First-principles data

When CaSnF6 in R-3 is calculated with revPBE, the electron effective mass is 0.82 mₑ.

We ran DFT-PBEsol on ordered ZnS0.4Se0.4Te0.2 in Imm2 and found that its electron effective mass is 0.11 mₑ.

When GeZn5O6 in P3m1 is calculated with DFT-PBE, the electron effective mass is 0.20 mₑ.

We ran GLLB-SC on Sn2GeSeTe2 in P3m1 (-0.5% biaxial strain in the (0001) plane) and found that its electron effective mass is 0.15 mₑ.

When ordered Ba0.5Sr0.5TiO3 in P4/mmm (+1.5% biaxial strain in the (001) plane) is calculated with DFT-PBE, the electron effective mass is 0.61 mₑ.

We ran DFT-PBE on Ba2PbHfO6 in Fm-3m and found that its electron effective mass is 0.31 mₑ.

When ordered ScIn0.5Ga0.5O3 in P-3m1 is calculated with DFT-PBEsol, the electron effective mass is 0.29 mₑ.

We ran r2SCAN+rVV10 on ordered W0.5Mo0.5Te2 in Pmmn (remark: doubtful: the k-points may have missed a band edge, or a crossing of bands) and found that its electron effective mass is 0.55 mₑ.